Simulation summary

hexagonal LuIr (P6_3/mmc, #194), -2.4% uniaxial strain along [0001]; AM05; density of states within about 0.2 eV of the Fermi level: 0.947 states/eV per atom; mean Fermi velocity: 4.159 10⁵ m/s; uniaxial stress, positive in tension: -3.165 GPa
tetragonal NbMoPd (P4/nmm, #129), +1% biaxial strain in the (001) plane; GGA-PBEsol; density of states within about 0.2 eV of the Fermi level: 0.705 states/eV per atom; energy relative to the unstrained cell: 3.348 meV/atom; mean in-plane stress, positive in tension: 3.357 GPa
cubic ZrCoPtZn (F-43m, #216); LDA; density of states within about 0.2 eV of the Fermi level: 0.669 states/eV per atom; mean Fermi velocity: 3.504 10⁵ m/s; spin polarisation near the Fermi level: -3.98 %; largest spin moment on one atom: 0.717 μB
tetragonal Mg2YSi2 (P4/mmm, #123), -1.6% biaxial strain in the (001) plane; mBEEF; density of states within about 0.2 eV of the Fermi level: 0.293 states/eV per atom; energy relative to the unstrained cell: 6.066 meV/atom; mean in-plane stress, positive in tension: -3.020 GPa
tetragonal Ni2GeS4 (I-42m, #121); r2SCAN+rVV10 (remark: doubtful: a missing or small moment may come from starting with too little spin, or none); density of states within about 0.2 eV of the Fermi level: 0.752 states/eV per atom
rhombohedral Hf2CdC (R3m, #160); r2SCAN+SOC; density of states within about 0.2 eV of the Fermi level: 0.502 states/eV per atom; mean Fermi velocity: 4.053 10⁵ m/s
monoclinic VNiSi (C2/m, #12), on the lattice of TaNiSi; GGA-PBEsol; density of states within about 0.2 eV of the Fermi level: 0.827 states/eV per atom; Drude plasma energy (mean over directions): 2.907 eV; resistivity times mean free path, ρλ (mean over directions): 14.40 10⁻¹⁶ Ω m²
orthorhombic CaLaPdCu (Amm2, #38); HSE12s; density of states within about 0.2 eV of the Fermi level: 0.585 states/eV per atom; mean Fermi velocity: 4.228 10⁵ m/s
HfSi2 (P6222), on the lattice of VSi2; AM05; density of states within about 0.2 eV of the Fermi level: 0.342 states/eV per atom
tetragonal BaSrCa2Li (P4/mmm, #123); LDA; density of states within about 0.2 eV of the Fermi level: 1.489 states/eV per atom
trigonal Mg2Y3In (P-3m1, #164); LDA (VWN)+SOC; density of states within about 0.2 eV of the Fermi level: 0.992 states/eV per atom
La2Pt4ZnAg3 (C222), +2% biaxial strain in the (100) plane, other dimensions held; HSE; density of states within about 0.2 eV of the Fermi level: 0.278 states/eV per atom; energy relative to the unstrained cell: 11.87 meV/atom; mean in-plane stress, positive in tension: 4.316 GPa
trigonal Pd2In3 (P-3m1, #164); GGA-PBEsol; density of states within about 0.2 eV of the Fermi level: 0.286 states/eV per atom
tetragonal NbMoN (P4/nmm, #129); LDA (VWN)+SOC; density of states within about 0.2 eV of the Fermi level: 0.304 states/eV per atom
monoclinic TaNbTiSi6 (P2, #3); r²SCAN; density of states within about 0.2 eV of the Fermi level: 0.235 states/eV per atom
orthorhombic ordered Sr0.5Ca0.5Mg2ZnSn (Amm2, #38); HSE; density of states within about 0.2 eV of the Fermi level: 0.284 states/eV per atom
MoTi3C4 (I4/mmm); mBEEF; density of states within about 0.2 eV of the Fermi level: 0.288 states/eV per atom
rhombohedral In4BNP4 (R3m, #160), on the lattice of Ga4BNP4; GGA-PBEsol; density of states within about 0.2 eV of the Fermi level: 0.084 states/eV per atom
hexagonal V2CPb (P6_3/mmc, #194); LDA; density of states within about 0.2 eV of the Fermi level: 0.627 states/eV per atom
rhombohedral Cu3Pt (R-3m, #166); HSE12s; density of states within about 0.2 eV of the Fermi level: 0.297 states/eV per atom; mean Fermi velocity: 9.293 10⁵ m/s
cubic ScRuNiAl (F-43m, #216); r²SCAN; density of states within about 0.2 eV of the Fermi level: 0.225 states/eV per atom; mean Fermi velocity: 3.877 10⁵ m/s; shear modulus (Hill average): 89.18 GPa; Young's modulus (Hill average): 226.5 GPa; elastic constant C11: 283.6 GPa; elastic constant C12: 104.5 GPa
NiB (Cmcm), -1.5% uniaxial strain along [010]; TM; density of states within about 0.2 eV of the Fermi level: 0.280 states/eV per atom; mean Fermi velocity: 4.555 10⁵ m/s; energy relative to the unstrained cell: 2.324 meV/atom; uniaxial stress, positive in tension: -6.154 GPa
hexagonal Be2Nb (P6/mmm, #191); LDA; density of states within about 0.2 eV of the Fermi level: 0.370 states/eV per atom; mean Fermi velocity: 4.893 10⁵ m/s
cubic LuAg2In (Fm-3m, #225), on the lattice of ScAg2In; HSE; density of states within about 0.2 eV of the Fermi level: 0.246 states/eV per atom; mean Fermi velocity: 9.462 10⁵ m/s